Calculated properties

Q: What does DFT (PBEsol) give for Cl substituting for O (site 3 of 8) in SnSiO4 (space group P21) (1 in 16) (remark: doubtful)?
A: The net spin moment of the cell is 0.398 μB and the largest spin moment on one atom is 0.040 μB.

Task: estimate the LAK result for C substituting for N (next to 1 Ge and 2 Si) in GeSi5N8 (space group I-4) (1 in 16).
Answer: net spin moment of the cell 1 μB and largest spin moment on one atom 0.405 μB

Q: What does PW91 give for a neutral Ga vacancy defect in Cu<sub>2</sub>ScGaO<sub>4</sub> (space group P-3m1) (supercell of 32 atoms)?
A: The net spin moment of the cell is 3 μB and the largest spin moment on one atom is 0.278 μB.

Q: What does revPBE give for N on the O site (site 2 of 4) in monoclinic RbTaO<sub>3</sub> (dopant: N, 8.33%)?
A: The net spin moment of the cell is 1 μB and the largest spin moment on one atom is 0.254 μB.

Task: estimate the DFT (PBE) result for a neutral Na vacancy defect in α-NaFeO2-type NaInO<sub>2</sub> (space group R-3m) (biaxial ε<sub>∥</sub> = +2.4%, (0001) plane in the ordered lattice's basis, cell size 28 atoms).
Answer: net spin moment of the cell 1 μB and largest spin moment on one atom 0.107 μB

Task: estimate the DFT (r2SCAN) result for Zn on the Ga site in Ga<sub>2</sub>S<sub>2</sub>Te (space group I4<sub>1</sub>md) (dopant: Zn, 25%).
Answer: net spin moment of the cell 0.984 μB and largest spin moment on one atom 0.320 μB

Task: estimate the DFT (PBE) result for a neutral In vacancy in In2AlAs3 (space group I-4m2) (30-atom cell).
Answer: net spin moment of the cell 0.973 μB and largest spin moment on one atom 0.074 μB

Q: What does AM05 give for Bi on the S site in wurtzite CdS (1 of 18 replaced)?
A: The net spin moment of the cell is 0.914 μB and the largest spin moment on one atom is 0.171 μB.

Task: estimate the PBE+D3(BJ) result for Zr on the Sc site in ScCl<sub>3</sub> (space group R-3) (dopant: Zr, 12.5%).
Answer: net spin moment of the cell 0.997 μB and largest spin moment on one atom 0.479 μB

Q: What does DFT (PBE) give for Fe substituting for Al in CoAl (space group P4/mmm) (under -0.5% of biaxial strain in the (001) plane, 1 in 16) (remark: doubtful)?
A: The net spin moment of the cell is 6.265 μB.

Task: estimate the HSE06@PBE result for Al substituting for Pb (site 2 of 2) in Pb2SnI6 (space group P3m1) (1 in 8) (remark: doubtful).
Answer: net spin moment of the cell 0.989 μB and largest spin moment on one atom 0.244 μB

Task: estimate the DFT (PBE) result for Zn substituting for Ga in InGaS3 (space group R32) (1 in 6) (remark: doubtful: the moment doesn't fit the electron count, so bands are partly filled on this k-mesh).
Answer: net spin moment of the cell 0.761 μB and largest spin moment on one atom 0.090 μB

Task: estimate the DFT (PBEsol) result for a neutral Sc vacancy defect (site 1 of 3) in ordered Sc<sub>0.5</sub>In<sub>0.5</sub>N (space group Pmm2) (supercell of 24 atoms) (remark: doubtful: the moment doesn't fit the electron count, so bands are partly filled on this k-mesh).
Answer: net spin moment of the cell 2.358 μB and largest spin moment on one atom 0.291 μB

Task: estimate the revTPSS result for a neutral Al vacancy defect in ordered Rb<sub>0.5</sub>K<sub>0.5</sub>AlF<sub>4</sub> (space group Cmmm) (supercell of 24 atoms).
Answer: net spin moment of the cell 1 μB and largest spin moment on one atom 0.501 μB

Task: estimate the DFT (PBE) result for Mg substituting for Sc (4-fold site) in Sc2GaAlO6 (space group Cm) (25% Mg).
Answer: net spin moment of the cell 1 μB and largest spin moment on one atom 0.591 μB

Task: estimate the optB88-vdW result for a neutral Ti-on-Sn antisite (next to 6 S) in TiSnS3Se (space group P3m1) (36-atom cell) (remark: doubtful).
Answer: net spin moment of the cell 0.156 μB and largest spin moment on one atom 0.093 μB

Task: estimate the mBJ result for a neutral Ge vacancy defect (site 1 of 3) in ordered Ge<sub>1.5</sub>Si<sub>1.5</sub>N<sub>4</sub> (space group Pm) (supercell of 28 atoms).
Answer: net spin moment of the cell 4 μB and largest spin moment on one atom 0.621 μB

Task: estimate the DFT (PBE) result for Fe on the Zn site (site 2 of 2) in ordered Mg<sub>0.25</sub>Zn<sub>0.75</sub>O (space group Amm2) (1 of 12 replaced).
Answer: net spin moment of the cell 4.074 μB and largest spin moment on one atom 3.567 μB

Q: What does DFT (PBE) give for N on the O site in MnO<sub>2</sub> (space group P4<sub>2</sub>nm) (1 of 24 replaced) (remark: doubtful)?
A: The net spin moment of the cell is 1.001 μB.

Q: What does DFT (LDA) give for Cl on the Se site in VSe<sub>2</sub> (space group P-3m1) (+1.5% (0001) epitaxial strain, dopant fraction 1/16) (remark: doubtful)?
A: The net spin moment of the cell is 1.474 μB.

Task: estimate the DFT (PBE) result for In on the Zn site (site 3 of 6) in ZnS (space group Cm) (1 of 18 replaced) (remark: doubtful: the moment doesn't fit the electron count, so bands are partly filled on this k-mesh).
Answer: net spin moment of the cell 0.875 μB and largest spin moment on one atom 0.228 μB

Task: estimate the DFT (LDA) result for Li on the Ge site in GeBi<sub>2</sub>Se<sub>4</sub> (space group R3m) (1 of 4 replaced) (remark: doubtful).
Answer: net spin moment of the cell 0.001 μB and largest spin moment on one atom 0.000 μB

Q: What does DFT (PBEsol) give for N on the O site in RbCuO (space group I4/mmm) (dopant: N, 25%)?
A: The net spin moment of the cell is 1 μB and the largest spin moment on one atom is 0.326 μB.

Task: estimate the DFT (LDA) result for the neutral F interstitial in MoSeTe (space group P-6m2) (supercell of 24 atoms) (remark: doubtful: the moment doesn't fit the electron count, so bands are partly filled on this k-mesh).
Answer: net spin moment of the cell 0.649 μB and largest spin moment on one atom 0.105 μB

Task: estimate the LDA+U result for Nb on the Mo site in ε-MoO<sub>3</sub> (1 of 8 replaced) (remark: doubtful).
Answer: net spin moment of the cell 0.127 μB and largest spin moment on one atom 0.067 μB

Q: What does DFT (PBE) give for a neutral In vacancy in InAlN2 (space group I-42d) (32-atom cell)?
A: The net spin moment of the cell is 1 μB and the largest spin moment on one atom is 0.169 μB.

Q: What does DFT (r2SCAN) give for a neutral N vacancy defect in ZrNI (space group R-3m) (supercell of 24 atoms) (remark: doubtful)?
A: The net spin moment of the cell is 0.123 μB and the largest spin moment on one atom is 0.014 μB.

Q: What does hybrid DFT (HSE06) give for Se on the As site in cubic AlAs (1 of 16 replaced) (remark: doubtful)?
A: The net spin moment of the cell is 0.001 μB and the largest spin moment on one atom is 0.000 μB.

Task: estimate the DFT (LDA) result for Ga on the Ge site in a sheet of GeSc<sub>2</sub>Te<sub>4</sub> (1 of 4 replaced) (remark: doubtful).
Answer: net spin moment of the cell 0.000 μB and largest spin moment on one atom 0.000 μB

Q: What does SCAN give for In on the Ge site (site 3 of 5) in Ge<sub>5</sub>Si (space group P-3m1) (dopant: In, 10%) (remark: doubtful)?
A: The net spin moment of the cell is 0.333 μB and the largest spin moment on one atom is 0.067 μB.

Task: estimate the DFT (PBE) result for a neutral Nb vacancy defect in ferroelectric LiNbO<sub>3</sub> (space group R3c) (supercell of 40 atoms).
Answer: net spin moment of the cell 5 μB and largest spin moment on one atom 0.832 μB

Task: estimate the PBE0 result for a neutral N vacancy defect in Li<sub>2</sub>MnN<sub>2</sub> (space group P-3m1) (supercell of 45 atoms).
Answer: net spin moment of the cell 28 μB and largest spin moment on one atom 3.473 μB